Calculated properties

Calculations on ordered CdPtSi₀.₂₅Ge₀.₇₅ (space group #6) with r2SCAN+rVV10 (remark: doubtful: it includes the strain energy of another functional's geometry) yield a ΔE_mix vs. Pnma CdPtSi and Pnma CdPtGe of -1.521 meV/atom.